Computed values

RhCuAg in #129
functional: r2SCAN
modulus of elasticity in shear: 60.4 GPa
modulus of elasticity: 161 GPa
Poisson's ratio: 0.33
mass per unit volume: 10.7 g/cm^3
bulk modulus: 158 GPa
A^U: 0.59